First-principles data

When Ba2SeTe (space group P4/mmm) is calculated with DFT (LDA), the atomic volume is 37.7 Å^3/atom. When FrLuSe2 (space group R-3m) is calculated with r²SCAN+SOC, the atomic volume is 32.0 Å^3/atom. We ran DFT-PBEsol on KTaN2 (space group I-42d) and found that its atomic volume is 18.1 Å^3/atom. We ran PET-OMat-S (machine-learned potential) on Cs2TlInBr4 (space group P2/m) and found that its atomic volume is 44.0 Å^3/atom. We ran optB88-vdW on CsKGaInCl6 (space group R3) and found that its atomic volume is 30.1 Å^3/atom. When La2CoGe (space group R3m) is calculated with DFT-r2SCAN, the atomic volume is 29.4 Å^3/atom. We ran PET-OMAD-S (machine-learned potential) on Na2InAlS4 (space group I-4) and found that its atomic volume is 24.2 Å^3/atom. We ran rVV10 on TaWSe2Te2 (space group P3m1) (+1% (0001) biaxial strain) and found that its atomic volume is 25.2 Å^3/atom. We ran PET-MAD-S 1.6 (machine-learned potential) on ZnCd3Se2Te2 (space group Amm2) and found that its atomic volume is 30.3 Å^3/atom. We ran DFT-r2SCAN on SrNiSi (space group P4/nmm) (+1% (001) biaxial strain) and found that its atomic volume is 23.8 Å^3/atom. When MgY2O4 (space group Fd-3m) is calculated with DFT-r2SCAN, the atomic volume is 14.3 Å^3/atom. We ran DFT-PBEsol on YInGa2N4 (space group I-4) (-3.6% (001) biaxial strain) and found that its atomic volume is 13.5 Å^3/atom. We ran r²SCAN+SOC on SrSnF6 (space group R-3) and found that its atomic volume is 13.2 Å^3/atom. When Zr3Ag2PdAl3 (space group P-62m) is calculated with OFR2, the atomic volume is 18.0 Å^3/atom. We ran DFT-PBEsol on MnCuZn6 (space group P4/mmm) (+2% (001) biaxial strain) and found that its atomic volume is 13.1 Å^3/atom. We ran DFT-r2SCAN on B2AsP (space group P-4m2) and found that its atomic volume is 12.6 Å^3/atom.